Crystal & Case & Method & Remark & Result \\
\hline
OH-terminated m-HfO2(-111) (terminal OH: 2.3 nm⁻², bridging OH: 2.3 nm⁻²) & F atom (bonded to Ta, and to Hf of the surface; F-Ta 2.19 Å, F-surface Hf 2.10 Å) of intact adsorbed TaF5, θ = 0.76 nm⁻² & PBEsol ΔSCF on r2SCAN+rVV10 geometries & not checked against measurements; partly dissociated, with a bond stretched by over 18%; a bond of the surface opens & core-level F 1s binding-energy shift (relative to F bonded to Ta in gaseous TaF5, a mean over 5 such atoms) -3.05 eV \\
uncovered (111) face of iridium & F atom (bonded to Ir of the surface) of the adsorbed product of the step WF6 → WF5* + F*, θ = 0.98 nm⁻² & RPBE ΔSCF on r2SCAN+rVV10 geometries & not checked against measurements; the product may have lower forms & core-level F 1s binding-energy shift (relative to F bonded to W in gaseous WF6, after adding the adsorbate-free surface's work function) -5.92 eV \\
a-SiO2 (4.1 Si-CH3/nm²) & F atom (in C4F5; bonded to C; F-C 1.30 Å) of reacted hexafluorobutadiene (split into C5H3F5 (with CH3 from the slab, with no bond to the surface) and F (on Si)), θ = 0.69 nm⁻² & r2SCAN ΔSCF on r2SCAN+rVV10 geometries & not checked against measurements; one small patch, and a learned potential made the glass; other products may be lower & core-level F 1s binding-energy shift (relative to F bonded to C in gaseous C4F6, F-C 1.35 Å) -0.11 eV; initial-state part of the F 1s shift (relative to F bonded to C in gaseous C4F6, F-C 1.35 Å) 0.78 eV; final-state (screening) part of the F 1s shift (relative to F bonded to C in gaseous C4F6, F-C 1.35 Å) -0.89 eV \\
bare Ge(100), with buckled dimers (p(2×2)) & F atom (bonded to C; one of 3 alike) of intact adsorbed CF3COOH, coverage 0.78 per nm² & HSE06 ΔSCF on r2SCAN+rVV10 geometries & not checked against measurements & core-level F 1s binding-energy shift (relative to F bonded to C in gaseous CF3COOH) -2.29 eV \\
bare monoclinic-phase ZrO2 (-111) substrate & F atom (bonded to C, and to Zr of the surface; one of 2 alike) of intact adsorbed octafluorocyclobutane, θ = 0.75 nm⁻² & PBEsol ΔSCF on r2SCAN+rVV10 geometries & not checked against measurements & core-level F 1s binding-energy shift (relative to F bonded to C in gaseous C4F8) -0.68 eV \\
(OH + H)/Si(100)-(2×1) (one pair per dimer, all OH on one side of the row) & F atom (bonded to Ta; F-Ta 1.90 Å; one of 4 alike) of intact adsorbed TaF5, θ = 0.85 nm⁻² & r2SCAN ΔSCF on r2SCAN+rVV10 geometries & not checked against measurements; the surface is metastable, as it has a lower form & core-level F 1s binding-energy shift (relative to F bonded to Ta in gaseous TaF5, a mean over 5 such atoms) -3.24 eV; initial-state part of the F 1s shift (relative to F bonded to Ta in gaseous TaF5, a mean over 5 such atoms) -1.43 eV; final-state (screening) part of the F 1s shift (relative to F bonded to Ta in gaseous TaF5, a mean over 5 such atoms) -1.81 eV \\
bare, unpassivated amorphous InGaZnO4 & F atom (in a molecule with no bond to the surface; bonded to C; one of 8 alike) of intact adsorbed octafluorocyclobutane, θ = 0.86 nm⁻² & PBEsol ΔSCF on r2SCAN+rVV10 geometries & not checked against measurements; one small patch, and a learned potential made the glass & core-level F 1s binding-energy shift (relative to F bonded to C in gaseous C4F8) -0.85 eV \\
bare, unpassivated (101) surface of the anatase polymorph of TiO2 & F atom (bonded to Si, and to Ti of the surface; one of 2 alike) of intact adsorbed SiF4, θ = 0.86 nm⁻² & PBEsol ΔSCF on r2SCAN+rVV10 geometries & not checked against measurements; at best metastable, as a reacted form is lower & core-level F 1s binding-energy shift (relative to F bonded to Si in gaseous SiF4) -3.27 eV \\
GaAs(110) (clean surface) & F atom (bonded to As of the surface) of reacted F2 (split into F (on As) and F (on Ga)), θ = 0.74 nm⁻² & PBEsol ΔSCF on r2SCAN+rVV10 geometries & not checked against measurements; other products may be lower & core-level F 1s binding-energy shift (relative to F bonded to F in gaseous F2) -7.53 eV \\
hydroxylated bixbyite In2O3(111), with 3.4 bridging OH per nm² & F atom (bonded to 3 In of the surface) of reacted MoF6 (split into F5MoO (with O from the slab, on In) and F (on In)), coverage 0.56 per nm² & PBEsol ΔSCF on r2SCAN+rVV10 geometries & not checked against measurements; other products may be lower & core-level F 1s binding-energy shift (relative to F bonded to Mo in gaseous MoF6) -4.00 eV \\
4H-silicon carbide & nearest-neighbor F_{C}–Ti_{Si} pair, 4H polytype, charge +1, on the C site with 4 Si at 1.88 to 1.90 Å and the Si site with 4 C at 1.88 to 1.89 Å, atom: F with 2 Si at 1.85 Å and 1 Ti at 2.14 Å, part of the defect & HSE06 ΔSCF on r2SCAN geometries & such values missed their lab check, which had only other elements & core-level F 1s binding-energy shift (relative to F on C's site at charge +1) 0.48 eV \\
clean h-La2O3(0001) surface & F atom (bonded to Mo, and to 2 La of the surface; one of 2 alike) of intact adsorbed MoF6, θ = 0.83 nm⁻² & r2SCAN ΔSCF on r2SCAN+rVV10 geometries & not checked against measurements; partly dissociated, with a bond stretched by over 18%; at best metastable, as a reacted form is lower; a bond of the surface opens; a little less sure, as it converged slowly & core-level F 1s binding-energy shift (relative to F bonded to Mo in gaseous MoF6) -4.03 eV; final-state (screening) part of the F 1s shift (relative to F bonded to Mo in gaseous MoF6) -1.11 eV \\